{"compound": "a-In–Ga–Zn–O with cation ratio In:Ga:Zn = 2:1:1", "system": "O atom (neighbours Ga at 1.90 Å (which has 3 O), Zn at 1.91 Å (4 O), In at 2.12 Å (5 O); 2.48 Å from the defect) at an O vacancy holding one H (charge -1; as H on metal; the missing O was bonded to 1 In, 1 Ga and 1 Zn; nearest metals Ga at 1.5 Å, In at 1.8 Å, Zn at 2.1 Å, In at 3.6 Å and In at 3.6 Å)", "method": "LAK on r²SCAN geometries", "remark": "such values missed their lab check; a learned potential made the glass; it may ionize in a larger cell; metals trap two of the electrons, and in HSE06 such forms are almost never as stable as charge +1", "C_Q(¹⁷O) [MHz]": 4.31, "asymmetry parameter of the nuclear quadrupole interaction": 0.66}
{"compound": "gaseous NiF3", "system": "name: nickel trifluoride", "method": "binary-encounter-Bethe (BEB) theory on G0W0 levels//ωB97X-D3(BJ)", "remark": "not checked against measurements", "total EI cross section (200 eV) [Å²]": 6.40, "total EI cross section (500 eV) [Å²]": 4.50, "total EI cross section (1000 eV) [Å²]": 2.96}
{"compound": "beta-MoSi2", "space_group": "P6222", "system": "interstitial Pt, with the pure elements as reservoirs", "method": "rev-vdW-DF2 with HSE06 band edges", "remark": "an unsure finite-size correction; a lower state may be missing; not checked against measurements", "E_form (EF at midgap) [eV]": 4.29, "stable charge state q at midgap EF [e]": 0.00}
{"compound": "Si", "system": "Pt_Si-S_Si complex, charge +1, spin 1/2, about C1 symmetry, nucleus: Pt with 3 Si at 2.33 to 2.35 Å and 1 S at 2.45 Å, part of the defect and with the most spin", "method": "DD-PBE0 on HSE06 geometries", "remark": "transition-metal guests' couplings missed their lab check; much of the isotropic part may be the PAW potential's error; the orbital term is left out, and may be large", "isotropic ¹⁹⁵Pt hyperfine coupling constant A_iso [MHz]": -206}
{"compound": "4H-CSi", "system": "C_Si-Ti_Si complex, 4H polytype, charge -1, C1 symmetry, local vibrational mode: the 5th highest of 5, in a phonon gap", "method": "r²SCAN", "remark": "its lab check passed, but had no case like this", "ν_harm [cm⁻¹]": 666, "harmonic vibrational wavenumber after ¹²C → ¹³C isotopic substitution of the defect's C [cm⁻¹]": 663}
{"compound": "hydroxylated (0001) slab of wurtzite ZnO (bridging OH: 5.6 nm⁻²)", "system": "surface Zn atom (bonded to 3 O, and to C and Zn of the adsorbate; 1.2 Å below the adsorbate-free surface's top heavy atom) beside intact adsorbed ZnEt2, adsorbed at a surface density of 0.92 × 10¹⁴ per cm²", "method": "PBEsol ΔSCF on r²SCAN+rVV10 geometries", "remark": "its lab check passed, but had no case like this; the slab has an unscreened polarization field; the slab's own field lowers the top's lines by roughly 0.2 eV against the substrate's; its calibration, in a metal, may not carry over; at best metastable, as a reacted form is lower; a bond of the surface opens", "Zn 2p3/2 binding energy (referenced to the vacuum level of the adsorbate-free surface, calibrated to one measured line) [eV]": 1024.69}
{"compound": "Si–Si scission by aqueous NH4⁺/HF2⁻ in Si(SiH3)3-SiH3 (Si cluster model)", "system": "explicit solvation by 3 extra waters, 1 molar etchant in preassociated form, direct channel, not via an adduct", "method": "ωB97M-V/SMD//B3LYP-D4", "remark": "this method missed its lab check", "ΔG‡ at 25 °C (maximum rise in G from the reactants or any prior minimum) [kJ/mol]": 135.7, "log10 of the per-bond transition state theory rate in s⁻¹ at 25 °C with 1 M preformed etchant complex": -11.0}
{"compound": "the reaction Mo(PF3)6* → Mo(PF3)5* + PF3* on Mo(110) precovered with 6.8 O per nm²", "system": "1.75 nm² cell", "method": "RPBE//rev-vdW-DF2", "remark": "a bond is so stretched that an adsorbate may be little more than its pieces", "Ea of the reverse step, with the products adsorbed apart as the reference [eV]": 0.08}
{"compound": "product complex for the gas-phase ligand-exchange reaction WO2(C2H5)Cl + Zn(C2H5)2 → WO2(C2H5)2 + Zn(C2H5)Cl", "system": "total electron spin 0", "method": "PBE0-D3(BJ)//ωB97X-D3(BJ)", "remark": "not checked against measurements", "enthalpy minus the summed enthalpies of the isolated reactants, all at 298 K [kJ/mol]": -107.3}
{"compound": "gas-phase dissociation YCl2(NMe2) → YCl2 + NMe2", "method": "B2GP-PLYP-D3(BJ)//ωB97X-D3(BJ)", "remark": "not checked against measurements", "bond strength (BDE, 0 K) [eV]": 3.79}
{"compound": "Ru(0001), with a quarter layer of O in hcp hollows (2×2)", "system": "N atom (in C8H20N2Si; bonded to 2 C and Si) of reacted SiH2(NEt2)2 (split into C8H20N2Si (on O and Ru) and 2 × H (on Ru)), coverage 0.57 per nm²", "method": "PBEsol ΔSCF on r²SCAN+rVV10 geometries", "remark": "not checked against measurements; other products may be lower", "core-level N 1s binding-energy shift (relative to N bonded to 2 C and Si in gaseous SiH2(NEt2)2, after adding the adsorbate-free surface's work function) [eV]": -0.43}
{"compound": "AsGa", "system": "Vac_Ga-H_i complex, total magnetization (μB): 1 for q = -1, 0 for q = -2", "method": "r²SCAN", "remark": "such values missed their lab check", "PL band width W(0 K) for electron capture by the -1 state [eV]": 0.10, "PL band width W(0 K) for hole capture by the -2 state [eV]": 0.08}
{"compound": "Al(CH3CH(CH2)CH3)I2 adsorbed on Al/Cu-terminated θ-CuAl2(101)", "method": "rev-vdW-DF2", "remark": "this method missed its lab check on binding energies; some starts fell apart, so it may be short-lived", "harmonic free energy of adsorption at 10 Pa and 200 °C [eV]": -0.53, "harmonic free energy of adsorption at 10 Pa and 300 °C [eV]": -0.25, "harmonic free energy of adsorption at 10 Pa and 400 °C [eV]": 0.03}
{"compound": "bare Ta(110)", "system": "ordered monolayer of the phosphonic acid C12H11O3P (R-PO(OH)2 → RPO3H* + ½ H2, R = biphenyl-4-yl), 5.21 molecules per nm², 2 per cell", "method": "optB88-vdW on rev-vdW-DF2 geometries", "remark": "this kind of calculation missed its lab check; such changes were mostly too negative; noisy by about 0.05 eV; a proton has passed between the heads, so the equation gives their average form", "work function shift relative to the uncoated surface [eV]": -2.74}
{"compound": "dissociation of SiH2Cl2* into SiH2Cl* and Cl* on the Si-terminated Mo3Si(110) surface precovered with 8.9 Si atoms/nm²", "system": "simulation cell of 1.35 nm² in the surface plane", "method": "RPBE//rev-vdW-DF2", "remark": "not checked against measurements", "energy of reaction with all species adsorbed separately [eV]": -0.56}
{"compound": "near-interfacial V_N (H added) in Si3N4/Si(001)", "system": "3.7 Å deep in a-Si3N4, measured from interface 1", "method": "r²SCAN", "remark": "one site in one model; one charge is only metastable; the same calculation in HSE06 missed its lab check", "0/-1 trap level above the silicon valence band edge [eV]": 2.07}
{"compound": "monoclinic HfO2", "system": "Zr_Hf-Cu_i complex, charge 0, spin 1/2, about C1 symmetry, nucleus: Hf with 7 O at 2.07 to 2.27 Å and 1 Cu at 2.72 Å, 3.39 Å from the atom with the most spin", "method": "DD-PBE0 on HSE06 geometries", "remark": "this charge is never the stable one", "atomic spin population (Voronoi partitioning) [electrons]": 0.079}
{"compound": "splitting of chemisorbed AlH(CH3)2 into adsorbed Al(CH3)2 and a hydrogen adatom on Al-terminated Ni2Al3(10-11)", "method": "rev-vdW-DF2", "Al-H bond length in the transition state (breaking bond) [Å]": 2.76, "TS imaginary mode frequency with a frozen slab (absolute value) [cm⁻¹]": 86, "net adsorbate charge at the transition state from Bader analysis [e]": -1.32, "E_ZPE(TS) − E_ZPE(IS) [eV]": -0.04}
{"compound": "orthorhombic-phase (100) Hf0.5Zr0.5O2 on top of a-SiO2", "system": "O vacancy (charge 0; 1.9 Å into the amorphous SiO2 from the interface; nearest its centre are Si at 1.2 Å, Si at 1.3 Å and O at 2.1 Å) in a stack", "method": "PBEsol on HSE06 geometries", "remark": "atoms' shifts narrowly missed their lab check; one small model of the interface; the alloy is an ordered stand-in", "change in initial-state O 1s binding energy caused by the defect at one atom 2.7 Å from its centre [eV]": -0.08, "defect-induced initial-state O 1s binding-energy shift averaged over 2 atoms 3.3 Å from the defect center [eV]": -0.01, "change in initial-state Si 2p binding energy caused by the defect at one atom 3.3 Å from its centre [eV]": 0.06, "change in initial-state O 1s binding energy caused by the defect at one atom 3.4 Å from its centre [eV]": 0.04, "change in initial-state O 1s binding energy caused by the defect at one atom 3.5 Å from its centre [eV]": 0.01, "initial-state Si 2p BE shift due to the defect for the atom with the lower of 2 distinct values 3.6 Å from its center [eV]": -0.04}
{"compound": "clean InAs(110) slab", "system": "band of the In-N stretch of N bonded to two C and In (mixed with the skeletal bend at N bonded to two C and In; one mode per cell) at the reacting site after the step SiMe3(NMe2) → SiMe3* + NMe2*, lateral cell size 1.6 nm²", "method": "GGA-PBEsol", "remark": "not checked against measurements; the product may have lower forms", "per-cell infrared absorption intensity for light polarized normal to the surface [km/mol]": 1.8}
{"compound": "hydroxylated bixbyite In2O3(111), with 3.4 bridging OH per nm²", "system": "O atom (in C9H21O3Ti; bonded to C and Ti) of the adsorbed product of the step O-H* + Ti(OiPr)4 → O-Ti(OiPr)3* + iPrOH, coverage 0.56 per nm²", "method": "r²SCAN+rVV10", "remark": "the product may have lower forms", "O–C bond length [Å]": 1.42, "O–Ti bond length [Å]": 1.80, "vertical position with respect to the top non-H surface atom prior to adsorption [Å]": 3.1}
{"compound": "β-N4Si3", "space_group": "P63/m", "system": "Hf_Si-O_i complex, spin magnetic moments of 1 and 0 μB in charge states -1 and -2, respectively, metastable in charge state -2", "method": "HSE", "remark": "one charge is never the lowest (negative U)", "mass-weighted atomic displacement between the relaxed -1 and -2 charge states [amu^½ Å]": 3.01, "largest shift in atomic position between the relaxed -1 and -2 charge states [Å]": 0.26}
{"compound": "alpha-quartz O2Si", "system": "Ga_Si-S_O complex, charge 0, spin 1/2, about C1 symmetry, nucleus: O with 2 Si at 1.62 Å, 3.08 Å from the atom with the most spin", "method": "r²SCAN on HSE06 geometries", "¹⁷O NQCC [MHz]": -5.12, "atomic spin population (Voronoi partitioning) [electrons]": 0.030}
{"compound": "gas-phase abstraction Rh(EtCp)(chd) + Br → Rh(cyclo[C(CHCH3)CHCHCHCH])(chd) + HBr", "system": "chd: 1,3-cyclohexadiene", "method": "ωB97X-D3(BJ)", "R_C–H (reacting bond in reactant 1) [Å]": 1.10, "MBO of the reacting C–H bond in reactant 1": 0.94, "Hirshfeld atomic charge on rhodium in reactant 1 [e]": 0.33, "q_Hirshfeld(C) at the reaction site in the first reactant [e]": -0.07}